First-principles data

V2CrO6 in Pc
functional: r2SCAN+U
C46: -14.4 GPa

Sr3PdAu2 in Cmmm
functional: r2SCAN
average partial charge on strontium by Bader partitioning: 1.34 e
average partial charge on palladium by Bader partitioning: -1.36 e
average partial charge on gold by Bader partitioning: -1.33 e

AgNa5Si2S7 in C2/c
functional: r2SCAN
electric field gradient (EFG) Vzz at silver nuclei: 8.99 ×10²¹ V/m²
EFG asymmetry (Ag): 0.12
electric field gradient (EFG) Vzz at silicon nuclei: 2.19 ×10²¹ V/m²
EFG asymmetry (Si): 0.10

ZnPt3Ni4 in C2
functional: r2SCAN
theoretical Eg: 0.00 eV

ZnMg2O3 in Cmc2_1
functional: r2SCAN shifted to the HSE06 gap
refractive index extrapolated to infinite wavelength: 1.72
optical permittivity ε_opt: 2.96
RI at 589 nm: 1.75
static electronic birefringence: 0.011
optical birefringence at 589 nm: 0.013
Abbe number: 35

GaSr2GeAs in P2_1/m
functional: r2SCAN+rVV10
bulk modulus divided by modulus of rigidity: 1.82
vl: 3.81 km s⁻¹
transverse acoustic velocity: 2.14 km s⁻¹
average sound velocity: 2.39 km s⁻¹
Debye temperature: 231 K
glass limit of κ_lat: 0.48 W/(m K)

KU2Se6 in Immm
functional: r2SCAN+rVV10
current spin polarization: -23 %

Cr4MoW5 in P4/mmm
functional: r2SCAN
PDOS(EF) of tungsten 5d orbitals per eV per atom of W: 0.23
PDOS(EF) of molybdenum 4d orbitals per eV per atom of Mo: 0.49
PDOS(EF) of chromium 3d orbitals per eV per atom of Cr: 0.64